Calculations on a Ga atom (neighbours O at 1.84, 1.86 and 1.96 Å; H at 1.57 Å; nearest metal In at 2.76 Å; 1.57 Å from the defect) at interstitial H (charge -1; as H on metal; nearest metals Ga at 1.6 Å, Ga at 2.5 Å, In at 2.7 Å, Ga at 3.2 Å and Ga at 3.8 Å) in amorphous InGaZnO4 of low density (5.24 g/cm³) with HSE06 on r²SCAN geometries (remark: such values missed their lab check; a learned potential made the glass; usually not the lowest form at this charge) yield a ⁷¹Ga quadrupole coupling constant (C_Q) of 26.6 MHz and a quadrupolar asymmetry parameter ηQ of 0.32.